At the ωB97M-V/SMD//B3LYP-D4 level, aqueous Si–N cleavage of the Si(NH<sub>2</sub>)(OH)<sub>2</sub>-NH<sub>2</sub> cluster model of SiN_x with water as the reactant and NH<sub>3</sub> as the promoter (3 added explicit waters, c(etchant) = 1 mol/L, along the associative path) (remark: this method missed its lab check; the change with temperature is unreliable; ωB97M-V's Si-N barriers are far below those from measured etch rates) shows a Gibbs energy barrier at 80 °C (largest rise from the reactants or any minimum reached first) of 61.5 kJ/mol and a log10 of the Eyring rate per bond in s⁻¹ (80 °C, 1 mol/L of etchant) of 3.8. At the ωB97M-V/SMD//B3LYP-D4 level, the aqueous cleavage of the Si-C bond of SiF3-C(SiH3)3 (a cluster model of SiC or SiCO) by HF2⁻ (3 further explicit waters, etchant at 1 mol/L, associative path) (remark: this method missed its lab check; the change with temperature is unreliable; rough, as its top isn't a saddle) shows a Gibbs energy barrier at 80 °C (largest rise from the reactants or any minimum reached first) of 88.7 kJ/mol and a log10 of the Eyring rate per bond in s⁻¹ (80 °C, 1 mol/L of etchant) of -0.3. At the ωB97M-V/SMD//B3LYP-D4 level, peroxyacetic acid oxidation of the Si-Si bond in Si(OH)<sub>3</sub>-Si(SiH<sub>3</sub>)<sub>2</sub>GeH<sub>3</sub>, a cluster model of SiGe, in water (3 additional explicit water molecules, 1 M etchant, stepwise oxidation) (remark: this method missed its lab check; the change with temperature is unreliable) shows a Gibbs energy barrier at 80 °C (largest rise from the reactants or any minimum reached first) of 80.1 kJ/mol and a log10 of the Eyring rate per bond in s⁻¹ (80 °C, 1 mol/L of etchant) of 1.0. According to ωB97M-V/SMD//B3LYP-D4, Si–N bond rupture upon HCl attack on the silicon nitride model compound Si(NHSiH<sub>3</sub>)<sub>2</sub>F-NHSiH<sub>3</sub> in aqueous media (extra explicit H2O: 3, etchant: 1 mol/L, preassociated, mechanism: associative) (remark: this method missed its lab check; the change with temperature is unreliable; ωB97M-V's Si-N barriers are far below those from measured etch rates) has a Gibbs energy barrier at 80 °C (largest rise from the reactants or any minimum reached first) of 56.4 kJ/mol and a log10 of the Eyring rate per bond in s⁻¹ (80 °C, 1 mol/L of preassociated etchant) of 4.5. At the ωB97M-V/SMD//B3LYP-D4 level, the aqueous cleavage of the In-O bond of InCl2(H2O)-OIn(OH)2(H2O) (a cluster model of In2O3) by acid hydrolysis with H3O⁺ (3 further explicit waters, etchant at 1 mol/L, hydrolysis) (remark: this method missed its lab check; the change with temperature is unreliable; the metal has fewer neighbors than in many solids, so may react far more easily than its film; the metal may hold too few waters; ωB97M-V's barriers on metals are below measured ones; forms with a further bridge, which can be much lower, were left out) shows a Gibbs energy barrier at 80 °C (largest rise from the reactants or any minimum reached first) of 43.6 kJ/mol, a log10 of the Eyring rate per bond in s⁻¹ (80 °C, 1 mol/L of etchant) of 6.4, a Gibbs energy barrier at 160 °C (largest rise from the reactants or any minimum reached first) of 45.8 kJ/mol and a log10 of the Eyring rate per bond in s⁻¹ (160 °C, 1 mol/L of etchant) of 7.4. At the ωB97M-V/SMD//B3LYP-D4 level, the aqueous oxidation of the Ge-H bond of Ge(SiH3)3-H (a cluster model of SiGe) by H2SO5 (3 further explicit waters, etchant at 1 mol/L, its parts already together, one-step oxidation) (remark: this method missed its lab check; the change with temperature is unreliable; B3LYP-D4 and ωB97M-V disagree, so the saddle may be misplaced; probably too high, as this functional overestimates saddles with a long O-O bond; ωB97M-V's barriers for Ge and SiGe are far above those from measured etch rates) shows a Gibbs energy barrier at 80 °C (largest rise from the reactants or any minimum reached first) of 134.8 kJ/mol, a log10 of the Eyring rate per bond in s⁻¹ (80 °C, 1 mol/L of preassociated etchant) of -7.1, a Gibbs energy barrier at 130 °C (largest rise from the reactants or any minimum reached first) of 143.1 kJ/mol and a log10 of the Eyring rate per bond in s⁻¹ (130 °C, 1 mol/L of preassociated etchant) of -5.6. According to ωB97M-V/SMD//B3LYP-D4, the aqueous cleavage of the Ge-Si bond of GeH(SiH3)(OH)-SiH3 (a cluster model of SiGe) by HF2⁻ with NH4⁺ (3 further explicit waters, etchant at 1 mol/L, its parts already together, direct path with no adduct) (remark: this method missed its lab check; the change with temperature is unreliable; ωB97M-V's barriers for Ge and SiGe are far above those from measured etch rates) has a Gibbs energy barrier at 80 °C (largest rise from the reactants or any minimum reached first) of 153.2 kJ/mol and a log10 of the Eyring rate per bond in s⁻¹ (80 °C, 1 mol/L of preassociated etchant) of -9.8. According to ωB97M-V/SMD//B3LYP-D4, Si–Si bond oxidation in Si(SiH<sub>3</sub>)F<sub>2</sub>-SiH<sub>3</sub> (Si cluster model) by aqueous HO<sub>2</sub>⁻ (+1 explicit H2O, [etchant] = 1 M, multi-step oxidation mechanism) (remark: this method missed its lab check; the change with temperature is unreliable; with so few waters the barrier may be far off) has a Gibbs energy barrier at 80 °C (largest rise from the reactants or any minimum reached first) of 28.1 kJ/mol and a log10 of the Eyring rate per bond in s⁻¹ (80 °C, 1 mol/L of etchant) of 8.7. At the ωB97M-V/SMD//B3LYP-D4 level, aqueous ClO⁻ oxidation of the corner SiF-Si bond on an H-terminated Si10 cage representing Si(111) (3 additional explicit water molecules, 1 M etchant, stepwise oxidation) (remark: this method missed its lab check; the change with temperature is unreliable; the vibrations don't confirm a saddle; only the oxidant's O transfer was searched, and its Cl transfer may be much faster) shows a Gibbs energy barrier at 80 °C (largest rise from the reactants or any minimum reached first) of 52.0 kJ/mol and a log10 of the Eyring rate per bond in s⁻¹ (80 °C, 1 mol/L of etchant) of 5.2. At the ωB97M-V/SMD//B3LYP-D4 level, the aqueous cleavage of the Si-O bond of Si(OH)2F-OSiH3 (a cluster model of SiO2) by HF (6 further explicit waters, etchant at 1 mol/L, associative path) (remark: this method missed its lab check; the change with temperature is unreliable) shows a Gibbs energy barrier at 80 °C (largest rise from the reactants or any minimum reached first) of 45.5 kJ/mol and a log10 of the Eyring rate per bond in s⁻¹ (80 °C, 1 mol/L of etchant) of 6.1. At the ωB97M-V/SMD//B3LYP-D4 level, the aqueous-phase reaction of OH⁻ with SiH<sub>2</sub>(SiH<sub>3</sub>)-SiH<sub>3</sub> (Si cluster model) that breaks the Si-Si bond (2 added explicit waters, c(etchant) = 1 mol/L, along the associative path) (remark: this method missed its lab check; the change with temperature is unreliable) shows a Gibbs energy barrier at 80 °C (largest rise from the reactants or any minimum reached first) of 46.5 kJ/mol and a log10 of the Eyring rate per bond in s⁻¹ (80 °C, 1 mol/L of etchant) of 6.0. At the ωB97M-V/SMD//B3LYP-D4 level, the H<sub>3</sub>PO<sub>4</sub>-assisted hydrolysis of the Si–Si bond in the silicon cluster model SiHF<sub>2</sub>-SiH<sub>3</sub> in aqueous solution (3 added explicit waters, c(etchant) = 1 mol/L, along the associative path) (remark: this method missed its lab check; the change with temperature is unreliable) shows a Gibbs energy barrier at 80 °C (largest rise from the reactants or any minimum reached first) of 112.2 kJ/mol, a log10 of the Eyring rate per bond in s⁻¹ (80 °C, 1 mol/L of etchant) of -3.7, a Gibbs energy barrier at 160 °C (largest rise from the reactants or any minimum reached first) of 128.5 kJ/mol and a log10 of the Eyring rate per bond in s⁻¹ (160 °C, 1 mol/L of etchant) of -2.5. At the ωB97M-V/SMD//B3LYP-D4 level, H<sub>3</sub>PO<sub>4</sub>-induced splitting of TiF<sub>3</sub>-OTi(OH)<sub>3</sub> (TiO<sub>2</sub> model cluster) at its Ti–O bond under aqueous conditions (3 added explicit waters, c(etchant) = 1 mol/L, via initial addition of the new group to the metal) (remark: this method missed its lab check; the change with temperature is unreliable; the metal has fewer neighbors than in many solids, so may react far more easily than its film; the metal may hold too few waters; ωB97M-V's barriers on metals are below measured ones; forms with a further bridge, which can be much lower, were left out) shows a Gibbs energy barrier at 80 °C (largest rise from the reactants or any minimum reached first) of 51.5 kJ/mol, a log10 of the Eyring rate per bond in s⁻¹ (80 °C, 1 mol/L of etchant) of 5.3, a Gibbs energy barrier at 160 °C (largest rise from the reactants or any minimum reached first) of 53.2 kJ/mol and a log10 of the Eyring rate per bond in s⁻¹ (160 °C, 1 mol/L of etchant) of 6.5. At the ωB97M-V/SMD//B3LYP-D4 level, OH⁻-mediated Si–N bond breaking in the SiF<sub>3</sub>-N(SiH<sub>3</sub>)<sub>2</sub> cluster model of silicon nitride in water (no extra explicit H2O, [etchant] = 1 M, associative mechanism) (remark: this method missed its lab check; the change with temperature is unreliable; with so few waters the barrier may be far off; ωB97M-V's Si-N barriers are far below those from measured etch rates) shows a Gibbs energy barrier at 80 °C (largest rise from the reactants or any minimum reached first) of 99.7 kJ/mol and a log10 of the Eyring rate per bond in s⁻¹ (80 °C, 1 mol/L of etchant) of -1.9. According to ωB97M-V/SMD//B3LYP-D4, the aqueous cleavage of the Si-Si bond of SiH<sub>3</sub>-SiH<sub>3</sub> (a cluster model of silicon) by water (in neat water with 6 additional explicit waters, associative route) (remark: this method missed its lab check; the change with temperature is unreliable) has a Gibbs energy barrier at 80 °C (largest rise from the reactants or any minimum reached first) of 129.0 kJ/mol, a log10 of the Eyring rate per bond in s⁻¹ (80 °C, in pure water) of -6.2, a Gibbs energy barrier at 160 °C (largest rise from the reactants or any minimum reached first) of 142.3 kJ/mol and a log10 of the Eyring rate per bond in s⁻¹ (160 °C, in pure water) of -4.2. According to ωB97M-V/SMD//B3LYP-D4, HF-induced splitting of Si(OH)<sub>3</sub>-Ge(SiH<sub>3</sub>)<sub>3</sub> (SiGe model cluster) at its Si–Ge bond under aqueous conditions (3 added explicit waters, c(etchant) = 1 mol/L, along the associative path) (remark: this method missed its lab check; the change with temperature is unreliable; ωB97M-V's barriers for Ge and SiGe are far above those from measured etch rates) has a Gibbs energy barrier at 80 °C (largest rise from the reactants or any minimum reached first) of 65.0 kJ/mol and a log10 of the Eyring rate per bond in s⁻¹ (80 °C, 1 mol/L of etchant) of 3.3. At the ωB97M-V/SMD//B3LYP-D4 level, the aqueous-phase reaction of NH<sub>2</sub>O⁻ with SiH(SiH<sub>3</sub>)(OH)-SiH<sub>3</sub> (Si cluster model) that breaks the Si-Si bond (3 added explicit waters, c(etchant) = 1 mol/L, along the associative path) (remark: this method missed its lab check; the change with temperature is unreliable) shows a Gibbs energy barrier at 80 °C (largest rise from the reactants or any minimum reached first) of 28.1 kJ/mol and a log10 of the Eyring rate per bond in s⁻¹ (80 °C, 1 mol/L of etchant) of 8.7. At the ωB97M-V/SMD//B3LYP-D4 level, the aqueous cleavage of the Si-O bond of Si(OH)3-OC2H5 (a cluster model of deposited SiO2) by water (in neat water with 3 additional explicit waters, associative route) (remark: this method missed its lab check; the change with temperature is unreliable) shows a Gibbs energy barrier at 80 °C (largest rise from the reactants or any minimum reached first) of 105.2 kJ/mol, a log10 of the Eyring rate per bond in s⁻¹ (80 °C, in pure water) of -2.7, a Gibbs energy barrier at 160 °C (largest rise from the reactants or any minimum reached first) of 121.5 kJ/mol and a log10 of the Eyring rate per bond in s⁻¹ (160 °C, in pure water) of -1.7. According to ωB97M-V/SMD//B3LYP-D4, the aqueous cleavage of the Ge-H bond of Ge(GeH3)3-H (a cluster model of germanium) by HF2⁻ with NH4⁺ (3 further explicit waters, etchant at 1 mol/L, its parts already together, direct path with no adduct) (remark: this method missed its lab check; the change with temperature is unreliable; ωB97M-V's barriers for Ge and SiGe are far above those from measured etch rates) has a Gibbs energy barrier at 80 °C (largest rise from the reactants or any minimum reached first) of 142.2 kJ/mol and a log10 of the Eyring rate per bond in s⁻¹ (80 °C, 1 mol/L of preassociated etchant) of -8.2. According to ωB97M-V/SMD//B3LYP-D4, the aqueous cleavage of the Si-O bond of Si(CH3)F2-OSiH3 (a cluster model of a low-k organosilicate) by water (3 further explicit waters, in pure water, associative path) (remark: this method missed its lab check; the change with temperature is unreliable) has a Gibbs energy barrier at 80 °C (largest rise from the reactants or any minimum reached first) of 83.4 kJ/mol, a log10 of the Eyring rate per bond in s⁻¹ (80 °C, in pure water) of 0.5, a Gibbs energy barrier at 160 °C (largest rise from the reactants or any minimum reached first) of 97.6 kJ/mol and a log10 of the Eyring rate per bond in s⁻¹ (160 °C, in pure water) of 1.2. According to ωB97M-V/SMD//B3LYP-D4, the aqueous cleavage of the Si-Ge bond of SiF3-Ge(GeH3)3 (a cluster model of SiGe) by water (3 further explicit waters, in pure water, associative path) (remark: this method missed its lab check; the change with temperature is unreliable; ωB97M-V's barriers for Ge and SiGe are far above those from measured etch rates) has a Gibbs energy barrier at 80 °C (largest rise from the reactants or any minimum reached first) of 84.8 kJ/mol, a log10 of the Eyring rate per bond in s⁻¹ (80 °C, in pure water) of 0.3, a Gibbs energy barrier at 160 °C (largest rise from the reactants or any minimum reached first) of 98.8 kJ/mol and a log10 of the Eyring rate per bond in s⁻¹ (160 °C, in pure water) of 1.0.